Crystal; System; Method; Remark; Result
OH on the bare MgO(100) surface; molecular adsorption, coverage 0.71 nm⁻²; HSE06-D3//r2SCAN+rVV10; not checked against measurements; adsorption energy (negative if bound) -0.93 eV
uncovered (110) face of molybdenum; "surface Mo atom (bonded to 10 Mo, and to Xe of the adsorbate; level with the adsorbate-free surface's top heavy atom) beside reacted XeF2 (split into Xe (on Mo) and 2 × F (on Mo)), adsorption density 0.89 nm⁻²"; RPBE ΔSCF on r2SCAN+rVV10 geometries; "its lab check passed, but had no case like this; other products may be lower"; "core-level Mo 3d5/2 binding energy (from the Fermi level, calibrated to one measured line) 227.61 eV; core-level Mo 3d5/2 binding-energy shift (relative to the substrate's own line) -0.28 eV"
gaseous NOI; name: iodooxonitrogen; binary-encounter-Bethe (BEB) theory on Hartree-Fock orbitals with an ωB97M-V threshold; not checked against measurements; "peak total electron-impact ionization cross section 8.02 Å²; electron energy at the peak of the ionization cross section 66 eV"
CH3C(CH3)CHC(CH3)CH3 adsorbed on Ru(10-11); -; rev-vdW-DF2; -; "shortest bond from adsorbate C to surface Ru 2.16 Å; shortest bond from adsorbate H to surface Ru 1.96 Å; longest C-C bond length within the adsorbate 1.52 Å; C-H bond length within the adsorbate 1.15 Å"
(101̄0) 180° domain wall decorated with a nitrogen vacancy in wurtzite AlN; zigzag inversion domain boundary IDB*, +4% biaxial strain in the basal plane, charge state +1, one defect per 94 Å² of wall area, wall kept planar as it moves; LDA on r2SCAN+rVV10 geometries; "not checked against measurements; uncorrected for its images' field, which can attract the wall"; "barrier for the wall to step through the defect (easier direction) 1.573 eV; barrier for the wall to step through the defect (harder direction) 1.723 eV; highest overall climb for the wall to pass the defect (easier direction) 1.961 eV; highest overall climb for the wall to pass the defect (harder direction) 1.974 eV"
gas-phase dissociative ionization e⁻ + GaBr3(NHMe2) → GaBr3 + HNMe2⁺ + 2 e⁻; -; ωB97M-V//ωB97X-D3(BJ); not checked against measurements; thermochemical threshold energy at 0 K 9.73 eV
atomic Cl adlayer on Si/Ti-terminated Ti₅Si₃(0001); surface cell area 1.44 nm²; rev-vdW-DF2; "not checked against measurements; the surface itself rearranges; at best metastable in rev-vdW-DF2; the program warned about an electronic state; may be far too high, as forms that rebuild the surface were set aside"; mean formation energy per adsorbate (12.5 per nm², against Cl2(g)) -1.81 eV
an isolated pair of neutral Zr and Mo atoms; lowest electronic state found, relative to the separate atoms; scalar-relativistic LDA; not checked against measurements; "interaction energy (0.7 Å apart) 815.0 eV; interaction energy (0.8 Å apart) 497.2 eV; interaction energy (0.9 Å apart) 299.9 eV; interaction energy (1 Å apart) 179.1 eV; interaction energy (1.1 Å apart) 106.4 eV; interaction energy (1.2 Å apart) 62.20 eV"